Calculated properties

Ti16N17 (P-6m2) by r2SCAN+rVV10 => net magnetic moment μ 0.00 μB per atom
ZnScGaTiO₆ (P-1) by r²SCAN => net magnetic moment μ 0.00 μB per atom
CaSnGe (Cmcm) by r2SCAN+rVV10 => net magnetic moment μ 0.00 μB per atom
pyrochlore Ho₂Sn₂O₇ by r2SCAN+rVV10 (remark: 4f moments left out) => net magnetic moment μ 0.00 μB per atom
CsScHf₃N₅ (R3m) by r2SCAN+rVV10 => net magnetic moment μ 0.00 μB per atom
Rb4NaSnWO3F9 (R3m) by r²SCAN => net magnetic moment μ 0.00 μB per atom
La₂O₃ (C2/m) by r²SCAN => net magnetic moment μ 0.00 μB per atom
K₅Ba₃Bi₄Hf₄O₂₄ (P-43m) by r²SCAN => net magnetic moment μ 0.00 μB per atom
Al₂O₃ (R-3m) by r2SCAN+rVV10 => net magnetic moment μ 0.00 μB per atom
Rh4CuZn5 (P4/m) by r²SCAN => net magnetic moment μ 0.00 μB per atom
NaSi (C2/c) by r2SCAN+rVV10 => net magnetic moment μ 0.00 μB per atom
Ag₂HgSiS₄ (I-4) by r2SCAN+rVV10 => net magnetic moment μ 0.00 μB per atom
HoErWB₆ (Pbam) by r2SCAN+rVV10 (remark: 4f moments left out) => net magnetic moment μ 0.00 μB per atom
ZnAl₃GeN₅ (C222₁) by r²SCAN => net magnetic moment μ 0.00 μB per atom
ScIn₅GaAl₅O₁₈ (Cm) by r²SCAN => net magnetic moment μ 0.00 μB per atom
La₂BC (C2/m) by r²SCAN (remark: the magnetic order is undecided) => net magnetic moment μ 0.07 μB per atom